Computed values

## CCCHCC/Ru(10-11) adsorption system
rev-vdW-DF2 results
net Bader charge on the adsorbate: -1.41 e
work function change on adsorption (one adsorbate per 0.93 nm²): -0.29 eV
highest harmonic wavenumber of the adsorbate: 3029 cm-1

## InGaZnO4 (P2/m), interstitial N, with its cations ordered, net spin 2 μB at charge +1 and 1 μB at charge 0, in a metastable form at charge +1
HISS results
remark: one charge is never the lowest (negative U); such barriers missed their lab check, and real ones can be far lower
classical capture barrier from the configuration-coordinate curves (electron capture at charge +1): 0.00 eV
Marcus capture barrier (electron capture at charge +1): 0.00 eV
classical capture barrier from the configuration-coordinate curves (hole capture at charge 0): 0.19 eV
Marcus capture barrier (hole capture at charge 0): 0.11 eV

## one Sn atom on free-standing monolayer 1H-MoS2 with two neighbouring S vacancies in the upper face, where it lands from above
r²SCAN+rVV10 results
Bader charge of Sn: 0.48 e
Hirshfeld moment of Sn: 0.27 μB
net spin moment: 2 μB
shortest Sn-Mo distance: 2.94 Å

## hexafluoroacetylacetone (enol) adsorbed on bare RuO2(110), coverage 0.85 per nm², intact
r²SCAN+rVV10 results
remark: the slab's magnetism is unchecked; the slab's magnetism is probably much exaggerated; at best metastable, as a reacted form is lower in r2SCAN+rVV10
shortest bond from adsorbate F to surface Ru: 2.25 Å
shortest bond from adsorbate O to surface Ru: 1.98 Å
shortest bond from adsorbate C to surface O: 1.43 Å
shortest hydrogen bond (O-H···O, from the adsorbate's H to the acceptor): 1.84 Å
largest change in C-C bond length on adsorption: 0.138 Å
largest change in C-F bond length on adsorption: 0.092 Å

## dissociative electron ionisation of isolated Ni(C2H4) (products: Ni, C2H4⁺, 2 e⁻)
PBE0-D3(BJ)//ωB97X-D3(BJ) results
remark: not checked against measurements
thermochemical threshold energy at 0 K: 11.24 eV

## F on O's site in amorphous In-Ga oxide (In:Ga = 1:2), at an O site originally bonded to Ga at 1.87 Å, Ga at 1.88 Å, Ga at 2.04 Å
DD-PBE0 results
remark: a learned potential made the glass; not checked against measurements; one site in one model
transition level below conduction band (+1/-1): -0.23 eV

## alpha-Al2O3 (R-3c, rhombohedral), As atom occupying an O lattice site (As_O), in its lowest form at each charge
DD-r²SCAN results
remark: not checked against measurements
lowest principal value of the elastic dipole (positive if it expands the crystal) (charge +1, Fermi level at the valence band top): 22.1 eV
middle principal value of the elastic dipole (positive if it expands the crystal) (charge +1, Fermi level at the valence band top): 28.8 eV
highest principal value of the elastic dipole (positive if it expands the crystal) (charge +1, Fermi level at the valence band top): 47.8 eV

## (Ga, La)-codoped w-AlN with Ga on 4.17% and La on 4.17% of cation sites, stress-free, one quasi-random Al44Ga2La2N48 cell
r²SCAN+rVV10 results
effective coordination number of Al: 4.0
mean bond length of Al: 1.897 Å
effective coordination number of Ga: 4.0
mean bond length of Ga: 1.951 Å
effective coordination number of La: 4.0
mean bond length of La: 2.292 Å

## NbRh3 (Pm-3m), (110) top surface, current along [001], single crystal with fully diffuse surfaces
r²SCAN + a Boltzmann size-effect model results
remark: not checked against measurements; its bulk resistivity comes from a calculation that missed its lab check
square-wire resistivity at 295 K (5 nm wide): 26.7 μΩ cm
square-wire resistivity at 295 K (10 nm wide): 17.6 μΩ cm
square-wire resistivity at 295 K (20 nm wide): 12.9 μΩ cm

## Al0.67Sc0.33N (wurtzite), Gd content 4.17% of cation sites, stress-free, one quasi-random Al30Sc16Gd2N48 cell
DFT-HSE06 results
static permittivity perpendicular to c (at fixed strain): 9.59
static permittivity along c (at fixed strain): 13.45

## MgCl2 (bulk) (R-3m), etch reaction MgCl2(s) + 2 Hhfac(g) → Mg(hfac)2(g) + 2 HCl(g)
rev-vdW-DF2//r²SCAN+rVV10 results
remark: only r2SCAN+rVV10 has a lab check's verdict
overall reaction energy per atom removed: 1.05 eV

## single Si adatom on the Pd/Si-terminated surface of the Fe2P-type Pd2Si(11-21) slab, top atoms shifted to the lowest form found in the cut's own cell
RPBE + transition-state theory with r²SCAN vibrations results
remark: the same calculation in r2SCAN missed its lab check on pure metals' adatoms; the vibrations may not be converged with the k-points; the crystal distorts easily, so it may depend on the cell; may be far off, as the crystal is nearly unstable; the path runs obliquely to this direction
log10 of the defect's own diffusion coefficient in cm²/s at 300 °C (across [11-2]): -7.0
log10 of the surface mass-transport diffusivity δD in cm³/s at 100 °C (across [11-2], stoichiometric crystal): -29.1
log10 of the surface mass-transport diffusivity δD in cm³/s at 300 °C (across [11-2], stoichiometric crystal): -22.5
log10 of the surface mass-transport diffusivity δD in cm³/s at 400 °C (across [11-2], stoichiometric crystal): -20.8

## Si2N2O (amorphous, surface groups per nm²: 1.7 NH2, 3.4 OH, 3.4 NH), etch step (*NH)2(*O)Si(OH) + H2O(g) → (*NH)(*O)Si(OH)2 + *NH2 (H2O breaking the Si-N back bond), at the Si that starts bonded to O at 1.62, O at 1.66, N at 1.70 and N at 1.73 Å, whose 1.73 Å bond breaks, 1.18 nm² cell
r²SCAN+rVV10 results
remark: its edge-sharing tetrahedra may be unusually reactive; one patch of a glass that a learned potential made; one site of one small amorphous model; the surface is metastable, as it has a lower form
length of the new Si-O bond in the product: 1.63 Å
length of the new N-H bond in the product: 1.01 Å

## cubic In2O3, Bi atom occupying an In lattice site (Bi_In), on the In site with 6 O neighbours at a mean 2.19 Å, net spin 1 μB at charge +1 and 0 μB at charge 0
DD-r²SCAN results
mass-weighted displacement ΔQ between the charge states (+1/0): 1.45 amu^½ Å
largest displacement of an atom between the charge states (+1/0): 0.11 Å

## gaseous YH(OMe)2, name: hydridodimethoxoyttrium
ωB97M-V without VV10//ωB97X-D3(BJ) results
remark: not checked against measurements
mean static electronic polarizability: 11.8 Å³

## amorphous gallium zinc oxide with an atomic Ga:Zn ratio of 1:5, O atom (bonded to 1 Ga and 2 Zn; 3.74 Å from the defect) at an O vacancy holding one H (charge +1; as H on metal; the missing O was bonded to 1 Ga and 3 Zn; nearest metals Zn at 1.5 Å, Zn at 2.1 Å, Zn at 2.1 Å, Ga at 2.4 Å and Zn at 3.4 Å)
DFT-r2SCAN results
remark: not checked against measurements; a learned potential made the glass; without the cell's charged background, about 0.2 eV higher per unit of positive charge; with the core hole its sign may differ
initial-state O 1s binding-energy shift (relative to its element's mean in the defect-free film): -0.40 eV
initial-state O 1s binding-energy shift (relative to the same atom without the defect): 0.04 eV

## reaction SiH4* + Cl* → SiH3* + HCl* on Mo/Si-terminated tetragonal MoSi2(110)
RPBE//rev-vdW-DF2 results
remark: the top lies below the separated reactants or products
activation barrier from the separately adsorbed reactants: 1.10 eV

## extra Sr atom in OSG (SiCOH) in which one quarter of the bridges are CH2, charge 0, mean over cells' lowest sites
PBEsol on r²SCAN geometries results
remark: not checked against measurements; the glass is a bond-switching model
solution energy (against bulk Sr): 0.05 eV
solution energy (against a free Sr atom): -1.76 eV

## β-Si3N4 (P63/m, hexagonal), Rh atom occupying a Si lattice site (Rh_Si), net spin 2 μB at charge -1 and 3 μB at charge -2
HISS results
mass-weighted displacement ΔQ between the charge states (-1/-2): 1.73 amu^½ Å
largest displacement of an atom between the charge states (-1/-2): 0.18 Å

## Zn-doped rutile TiO2 with 1 Zn replacing Ti and 1 O vacancy per 12 formula units, lowest arrangement found, stress-free, space group Pm, the ideal rutile cell's axes a ≤ b, single domain at 0 K and fixed strain
DFT (LDA) results
remark: the same calculation in r2SCAN+rVV10 missed its lab check; a very soft mode makes the permittivity uncertain along one axis; the cell is polar, so this may be a frozen ferroelectric's response; undoped rutile TiO2 comes out much too soft
lowest principal static permittivity: 84.9
middle principal static permittivity: 118
highest principal static permittivity: 280

## K (Cmcm, orthorhombic), r2SCAN structure, axes a < b < c
DFT-PBEsol results
remark: in the main functional it relaxed into a higher symmetry
mean Fermi velocity: 7.86 ×10⁵ m/s

## H2* + I* → HI* + H* on Al3Ti (110), Al-terminated surface
rev-vdW-DF2 results
H-H distance in the transition state (breaking bond): 2.23 Å
H-I distance in the transition state (forming bond): 1.66 Å
magnitude of the transition state's imaginary frequency (rigid slab): 121 cm-1
net Bader charge on the adsorbate in the transition state: -0.90 e
zero-point correction to the forward barrier: -0.02 eV

## an isolated pair of neutral Ca and Bi atoms, lowest electronic state found, relative to the separate atoms
scalar-relativistic LDA results
remark: not checked against measurements; lacks spin-orbit coupling, which matters here
interaction energy (1.8 Å apart): 8.621 eV
interaction energy (2 Å apart): 3.146 eV
interaction energy (2.2 Å apart): 0.494 eV
interaction energy (2.4 Å apart): -0.879 eV
interaction energy (2.6 Å apart): -1.599 eV

## amorphous HfO2 with 6.7 OH/nm², reaction O-H* + Ru(EtCp)2 → O-Ru(EtCp)* + EtCpH (Ru(EtCp)2 = bis(ethylcyclopentadienyl)ruthenium) at a full inhibitor layer of trimethoxy(propyl)silane (bound by Si(nPr)(OMe)3 + H* → SiC5H13O2* + CH4O; 2.5 per nm²), 1.19 nm² cell, gas at 10 Pa
transition-state theory on rev-vdW-DF2//r²SCAN+rVV10 results
remark: not checked against measurements; from a constrained structure, not a true saddle; one patch of a glass that a learned potential made; the final products' energy is unknown; with estimated vibrations
log10 of the net rate per site in s⁻¹, ignoring competing reactions (150 °C): -50.0
log10 of the net rate per site in s⁻¹, ignoring competing reactions (250 °C): -40.8
log10 of the net rate per site in s⁻¹, ignoring competing reactions (350 °C): -34.6

## 4H-SiC(0001), with one F on each top Si atom, etch step (*C)3SiF + H(g) → (*C)2SiHF + *C• (H• breaking the Si-C back bond, from the Si side), 0.98 nm² cell
HSE06-D3(BJ)//r²SCAN+rVV10 results
remark: not checked against measurements; on the hexagonally stacked one of this polytype's two terraces
adsorption energy before reaction (negative if bound): -0.03 eV
reaction energy (from the separated reactants to the product): 0.98 eV

## In-Ga-Zn oxide (amorphous, 4:2:3 metal atomic ratio), O atom (bonded to 4 Zn; 3.35 Å from the defect) at an O vacancy holding one H (charge +1; as H on metal; the missing O was bonded to 1 In, 1 Ga and 2 Zn; nearest metals Zn at 1.9 Å, Zn at 2.0 Å, Ga at 2.9 Å, Ga at 3.0 Å and In at 3.7 Å)
LAK on r²SCAN geometries results
remark: such values missed their lab check; a learned potential made the glass; includes a lasting rearrangement of the glass
quadrupole coupling C_Q of ¹⁷O: -1.38 MHz

## VIr3 (Pm-3m, cubic)
r²SCAN with spin–orbit coupling results
remark: not checked against measurements
electron-phonon coupling constant λ: 0.295
transport electron-phonon coupling constant λ_tr: 0.320
logarithmic average phonon energy ω_log: 18.8 meV

## an N vacancy near the interface of Si3N4 on the polar faces of GaN, 6.0 Å into the GaN from interface 2, the N face, (000-1), of GaN against Si3N4, at a site bonded to 4 Ga
DFT-HSE06 results
remark: one site in one model
net spin moment (charge state -1): 0.00 μB
shortest distance across the vacancy, Ga-Ga (charge state -1): 2.61 Å

## amorphous form of Ga2O3, O atom (bonded to 3 Ga; 3.30 Å from the defect) at interstitial H (charge +1; as a hydroxyl; nearest metals Ga at 2.5 Å, Ga at 2.6 Å, Ga at 2.6 Å, Ga at 3.2 Å and Ga at 3.3 Å)
LAK on r²SCAN geometries results
remark: such values missed their lab check; a learned potential made the glass
quadrupole coupling C_Q of ¹⁷O: 3.06 MHz

## single Ru adatom on Ge-substituted W(110) (Ge in 1/4 of the top layer)
transition-state theory on r²SCAN+rVV10 results
remark: not checked against measurements; the added element's arrangement is assumed; the prefactor is assumed, and may be tenfold off
rate per path of exchange with a surface atom (25 °C): 4.8e+08 s⁻¹
rate per path of exchange with a surface atom (100 °C): 2.6e+09 s⁻¹
rate per path of exchange with a surface atom (250 °C): 1.7e+10 s⁻¹
rate per path of exchange with a surface atom (400 °C): 4.9e+10 s⁻¹

## reaction ScCl2(SH)(g) + e⁻ → ScCl2⁺(g) + SH⁻(g) + e⁻
CCSD(T)//ωB97X-D3(BJ) results
remark: not checked against measurements
thermochemical threshold energy at 0 K: 8.91 eV

## entrance-channel complex of the gas-phase NbF5 + SiH2Cl2 → Nb(SiHCl2)F4 + HF silylation, singlet
ωB97X-D3(BJ) results
H-F distance (bond that the reaction forms): 2.73 Å
H-F Mayer bond order (bond that the reaction forms): 0.00